Computed values

- orthorhombic PdSi, (110) surface plane, thickness t = 8.7 Å: HSE06 (remark: doubtful: it includes the strain energy of another functional's geometry) surface energy 1.4 J/m2
- Rh2O3 [Pbcn], (100) surface, 3.6 Å film: rev-vdW-DF2 EA 4.6 eV